Task: estimate the r2SCAN result for Y<sub>3</sub>Hf<sub>3</sub>Rh<sub>9</sub>Si<sub>2</sub> in P-62m, #189.
Answer: DOS at E<sub>F</sub> 0.25 per eV per atom

Task: estimate the r2SCAN result for BaMgGa<sub>4</sub> in P6/mmm, #191.
Answer: DOS at E<sub>F</sub> 0.52 per eV per atom

Q: What does r2SCAN give for Y<sub>3</sub>Pd<sub>4</sub> in R-3, #148?
A: The DOS at E<sub>F</sub> is 0.39 per eV per atom.

Q: What does r2SCAN give for Hf<sub>4</sub>GePN<sub>2</sub> in P-6m2, #187?
A: The DOS at E<sub>F</sub> is 0.24 per eV per atom.

Q: What does r2SCAN give for LaScIr<sub>2</sub>Al in I-4m2, #119?
A: The DOS at E<sub>F</sub> is 0.61 per eV per atom.

Q: What does r2SCAN give for ZnSc<sub>6</sub>Se<sub>3</sub>S<sub>2</sub> in C2/m, #12?
A: The DOS at E<sub>F</sub> is 0.37 per eV per atom.

Task: estimate the r2SCAN result for La<sub>6</sub>FeAg<sub>2</sub> in P2<sub>1</sub>/c, #14.
Answer: DOS at E<sub>F</sub> 1.07 per eV per atom

Q: What does r2SCAN give for Sr<sub>3</sub>Rh<sub>2</sub>Pd<sub>2</sub>As<sub>4</sub> in P-3m1, #164?
A: The DOS at E<sub>F</sub> is 0.44 per eV per atom.

Task: estimate the r2SCAN result for Y<sub>2</sub>ScPt<sub>7</sub>P<sub>3</sub> in I-4m2, #119.
Answer: DOS at E<sub>F</sub> 0.35 per eV per atom

Q: What does r2SCAN give for ScTiGe in P4/nmm, #129?
A: The DOS at E<sub>F</sub> is 0.63 per eV per atom.

Q: What does r2SCAN give for YNiCu<sub>3</sub> in Cmcm, #63?
A: The DOS at E<sub>F</sub> is 0.56 per eV per atom.

Task: estimate the r2SCAN result for Sc2RuGa8 in P4/mmm.
Answer: DOS at E<sub>F</sub> 0.27 per eV per atom

Q: What does r2SCAN+rVV10 give for BaGaSbF in P4/nmm, #129?
A: The DOS at E<sub>F</sub> is 0.17 per eV per atom.

Task: estimate the r2SCAN result for YHf<sub>2</sub>NiCu<sub>2</sub>Al<sub>3</sub> in Amm2, #38.
Answer: DOS at E<sub>F</sub> 0.58 per eV per atom

Q: What does r2SCAN give for LaYGa<sub>2</sub> in Amm2, #38?
A: The DOS at E<sub>F</sub> is 0.60 per eV per atom.

Task: estimate the r2SCAN result for Zn<sub>2</sub>Sn in Cmcm, #63.
Answer: DOS at E<sub>F</sub> 0.31 per eV per atom